DFT results

amorphous 41Al₂O₃–29.9Li₂O–29.1SiO₂ (mol%) was studied in r²SCAN+rVV10 (remark: a learned potential made the glass), where its glass-limit thermal conductivity at room temperature from Cahill's formula equals 1.3 W/(m K), its glass-limit thermal conductivity from Cahill's formula for T ≫ ΘD equals 1.6 W/(m K), its longitudinal sound velocity vl equals 6.80 km s⁻¹ and its shear sound velocity equals 3.93 km s⁻¹.

Within r2SCAN meta-GGA, a-Si₀.₈₄Zr₀.₁₆O₁.₂₄N₀.₅₀₇ (remark: a learned potential made the glass) is found to have a static relative permittivity of 7.207.

Within r²SCAN with HSE06's shift, a-P₁₄Se₈₆ (remark: a learned potential made the glass; this method failed a lab check: Tauc gap, between like materials) is found to have a calculated Tauc-plot optical bandgap of 1.444 eV.

a-W₅₀B₄₀N₁₀ was studied in r2SCAN meta-GGA (remark: a learned potential made the glass; this method failed its lab check), where its overall thermal conductivity λ at room temperature equals 4.23 W/(m K), its ke (T = 300 K) equals 3.73 W/(m K) and its vibrational thermal conductivity κ_vib (300 K) equals 0.50 W/(m K).

Ta₆₅Ir₂₁Si₁₄ metallic glass was studied in r2SCAN meta-GGA (remark: a learned potential made the glass), where its harmonic lattice specific heat CV at 500 K equals 0.151 J g⁻¹ K⁻¹ and its harmonic lattice specific heat CV at 600 K equals 0.152 J g⁻¹ K⁻¹.

Si on Hf's site in amorphous HfSiO4 was studied in HSE06 hybrid DFT (remark: this method failed its lab check; a learned potential made the glass), where its CTL standard deviation across sites, (0/-2), relative to E_VBM equals 0.28 eV.

Within r²SCAN+rVV10, a-Al₀.₅₈Si₀.₄₂O₀.₆₈₄N₀.₆₈₄ (remark: a learned potential made the glass) is found to have a harmonic lattice specific heat CV at 500 K of 0.988 J g⁻¹ K⁻¹ and a harmonic lattice specific heat CV at 600 K of 1.05 J g⁻¹ K⁻¹.

Within r²SCAN+rVV10, amorphous 69HfO₂–17Al₂O₃–14ZrO₂ (mol%) (remark: a learned potential made the glass) is found to have a harmonic lattice specific heat CV at 100 K of 0.130 J g⁻¹ K⁻¹, a harmonic lattice specific heat CV at 150 K of 0.200 J g⁻¹ K⁻¹, a harmonic lattice specific heat CV at 200 K of 0.259 J g⁻¹ K⁻¹, a harmonic lattice specific heat CV at 250 K of 0.303 J g⁻¹ K⁻¹, a harmonic lattice specific heat CV at room temperature of 0.337 J g⁻¹ K⁻¹ and a harmonic lattice specific heat CV at 400 K of 0.381 J g⁻¹ K⁻¹.